formula	symmetry	method	electron-phonon coupling constant λ
ReTc3	Pm-3m	linear response in PBEsol	1.12